At the r2SCAN ΔSCF on HSE06 geometries level, a Zr atom (bonded to 5 O at 2.01 to 2.12 Å; 3.6 Å from the defect's centre; 0.8 Å into the amorphous ZrO2 from the interface) at an O vacancy (charge +2; 4.1 Å into the amorphous ZrO2 from the interface) in a stack of all-amorphous ZrO2-on-Al2O3 stack (remark: atoms' shifts narrowly missed their lab check; one small model of the interface; includes a wider rearrangement of the stack) shows a core-level Zr 3d binding-energy shift (relative to the same atom without the defect) of 0.64 eV.